Computed values

formula & case & theory & remark & result \\
\hline
the reaction SiH3CH3* → SiH2CH3* + H* on Si-terminated IrSi(011) (axes b < a < c) precovered with 7.6 Si per nm² & 1.57 nm² cell & harmonic transition-state theory on RPBE//rev-vdW-DF2 & - & log10 of the reverse rate coefficient in s⁻¹ per surface site at 300 °C, for unit coverages of the reacting species 2.3; log10 of the reactive sticking probability at 300 °C -8.2 \\
reaction Ru(CH3C(O)CHC(CH2)O)(acac)(CO)2* → Ru(acac)(CO)2* + CH3C(O)CHC(CH2)O* on Ru(0001) & acac: acetylacetonate & harmonic transition-state theory on rev-vdW-DF2 & this method missed its lab check on barriers; a ligand is bound by another atom than usual; the barrier may be far too high, as the top wasn't joined to the reactant; no saddle, as the path falls straight to the products & log10 of the reverse rate coefficient in s⁻¹ per surface site at 300 °C, for unit coverages of the reacting species 3.7 \\